tetragonal AgO$_2$Sr [P4/mmm] / SG4 / DOS within ~0.4 eV of E$_F$: 0.152 states/eV per atom
(1 1 0) monoclinic CuGaOS surface [P2$_1$/c], 8.9 Å thick / r²SCAN / calculated direct gap E$_g$,dir: 1.603 eV
K4CoP2 [R-3m] / N12 / DOS within ~0.4 eV of E$_F$: 0.781 states/eV per atom / spin polarization near the Fermi level: -11.17 % / largest local magnetic moment (spin contribution): 1.370 μ_B
monoclinic As$_2$InRbZn [C2/m], point defect $\mathrm{Ga_{Zn}}$, site fraction 1/6 / r²SCAN (remark: doubtful) / energy of substitution: 0.44 eV
monoclinic CdHgMgTe$_3$ [Cm] / HSEsol / calculated bandgap energy: 1.36 eV
(1 0 0) tetragonal Al$_2$LaSc$_2$ surface [P4/mbm], 8.5 Å thick / r²SCAN / DOS within ~0.2 eV of E$_F$: 1.144 states/eV per atom
Zr4TaC4 [I4/m], (100) surface, 10.9 Å film / r²SCAN / DOS within ~0.2 eV of E$_F$: 0.451 states/eV per atom
cobalt dioxide, nanosheet / GGA-PBEsol / DOS within ~0.4 eV of E$_F$: 0.765 states/eV per atom / spin polarization near the Fermi level: -61.30 % / largest local magnetic moment (spin contribution): 0.744 μ_B
hexagonal B$_2$Fe$_3$U [P6/mmm], point defect $\mathrm{V_{Fe}}^{0}$, 36-atom simulation cell, with respect to the elemental phases / MACE-MPA-0 (machine-learned potential) / formation enthalpy: 2.25 eV
rhombohedral H$_2$HfSe [R$\bar{3}$m], nanosheet, layer count 3 / rev-vdW-DF2 / ionization potential (IP): 5.65 eV
tetragonal FeHf$_2$PtSb$_2$ [I$\bar{4}$2d] / DD-r²SCANH+SOC / calculated bandgap energy: 1.56 eV
Ti2RhN [R-3m], C substituting for N, 1 in 7 / r²SCAN / a-axis lattice constant: 2.947 Å / cell length c: 19.71 Å / mean dopant–neighbour distance over the 6 closest atoms: 2.091 Å / volumetric strain based on volume per atom: 0.375 %
Ir$_3$Mg$_2$Sb, (10$\bar{1}$0) thin film, slab thickness of about 8 Å, surface indexed in the ordered cell / HSEsol / DOS within ~0.2 eV of E$_F$: 0.464 states/eV per atom
tetragonal Nb$_{14}$SnV [P4/mmm], point defect $\mathrm{Ta_{Nb}}$ (site 3 of 5), site fraction 1/28 / HSE / DOS within ~0.4 eV of E$_F$: 0.912 states/eV per atom
rhombohedral AsISr$_2$ [R$\bar{3}$m] / HISS / calculated bandgap energy: 2.42 eV
(0 1 0) monoclinic Cs$_4$O$_4$Pt surface [C2/m], 9.9 Å thick / HSE (remark: doubtful: it includes the strain energy of another functional's geometry) / γ$_{surf}$: 0.43 J m-2
monoclinic KLaO$_6$Ti$_2$ [C2/m], point defect $\mathrm{F_{O}}$ (4-fold site), site fraction 1/18 / TM / M$_{tot}$ per cell: 1.001 μ_B / largest local magnetic moment (spin contribution): 0.527 μ_B
TaRh [P2/m], (001) surface, 18.1 Å film / TM (remark: doubtful: it includes the strain energy of another functional's geometry) / γ$_{surf}$: 2.75 J m-2
(10$\bar{1}$0) hexagonal AlAu$_2$Zr surface [P6$_3$/mmc], 7.6 Å thick / r²SCAN / work function: 4.23 eV
(0 1 0) monoclinic ordered PbS$_{0.25}$Se$_{0.75}$ surface [C2/m], 10.7 Å thick / HISS / EA: 4.09 eV
rhombohedral Cu$_2$GaRuSc$_4$ [R$\bar{3}$m], point defect $\mathrm{Ga_{Sc}}^{0}$ (next to 4 Cu, 1 Ga, 3 Ru and 6 Sc), supercell of 32 atoms / TM / DOS within ~0.4 eV of E$_F$: 0.601 states/eV per atom
Hf2Ti3Nb3C4 [P3m1], neutral Hf-on-Nb antisite (site 1 of 3), 48-atom cell, from the pure elements / r²SCAN+SOC (remark: doubtful: it includes the strain energy of another functional's geometry) / formation enthalpy: -0.29 eV
Sc8AgGa2 [C2/m], (110) surface, 13.3 Å film / GGA-PBEsol / work function: 3.31 eV
tetragonal MoZr$_5$ [P4/mmm] / PET-MAD-S 1.6 (machine-learned potential) / V/N: 22.1 A^3/atom
(1 1 0) zircon-type scandium arsenate surface [I4$_1$/amd], 9.5 Å thick / GGA-PBEsol / γ$_{surf}$: 0.82 J m-2
CaAl4 [I4/mmm], (100) surface, 8.6 Å film / HSE (remark: doubtful: it includes the strain energy of another functional's geometry) / γ$_{surf}$: 0.86 J m-2
(1 0 0) monoclinic Mg$_2$O$_8$V$_3$ surface [C2/m], 4.9 Å thick / HSE / largest local magnetic moment (spin contribution): 0.839 μ_B
monoclinic AsGa$_4$N$_2$P [Pm] / GGA-PBEsol / DOS within ~0.4 eV of E$_F$: 0.101 states/eV per atom
SrPtPdO6 [P312] / SevenNet-0 (machine-learned potential) / lowest optical phonon frequency at Γ (imaginary shown as negative): 106.4 cm^-1
rhombohedral AgCuNiSn [R$\bar{3}$m] / r²SCAN / DOS within ~0.4 eV of E$_F$: 0.406 states/eV per atom
(1 0 0) orthorhombic InPd$_3$ surface [Pmmn], 6.9 Å thick / r²SCAN / nearest-neighbor distance averaged over all atoms: 2.776 Å / slab thickness between the outermost nuclei: 4.584 Å / shortest interatomic distance d$_{min}$: 2.761 Å
YInO3 [P63cm], Mo substituting for In, 1 in 6 / r²SCAN+D3(BJ) (remark: doubtful: the result may have an error that comes from the set-up or the analysis) / largest local magnetic moment (spin contribution): 0.552 μ_B